Calculated properties

PET-OMAD-S (machine-learned potential) predicts that Al$_2$CuAg (space group Pmmm, orthorhombic) has a compression modulus of 108 GPa.
DFT (PBEsol) predicts that Ta2AsP3 (space group P1) has a compression modulus of 168 GPa.
DFT (PBEsol) predicts that Ti$_4$SeS (space group P-6m2, hexagonal) has a compression modulus of 130 GPa.
DFT (PBEsol) predicts that GaAlK$_2$S$_4$ (space group C2, monoclinic) has a compression modulus of 18 GPa.
DFT (PBEsol) predicts that Li2Ga2SeTe3 (space group C2) has a compression modulus of 31 GPa.
DFT (PBEsol) predicts that Hf$_3$Sr$_2$S$_8$ (space group C2/m, monoclinic) has a compression modulus of 55 GPa.
DFT (PBEsol) predicts that BiZr$_4$As$_3$Se$_4$ (space group Cm, monoclinic) has a compression modulus of 97 GPa.
hybrid DFT (HSE06) predicts that B$_3$GaP$_4$ (space group P3m1, trigonal) has a compression modulus of 140 GPa.
MACE-MPA-0 (machine-learned potential) gives Li2MgCdSb2 (space group P-4m2) a compression modulus of 38 GPa.
PET-MAD-S 1.6 (machine-learned potential) gives Mg$_5$SeS$_2$Te$_2$ (space group Imm2, orthorhombic) a compression modulus of 45 GPa.
DFT (PBEsol) gives CoFeLaP$_2$ (space group I-4m2, tetragonal) a compression modulus of 139 GPa.
rVV10 predicts that In2PbCl2Br2 (space group C2/m) has a compression modulus of 21 GPa.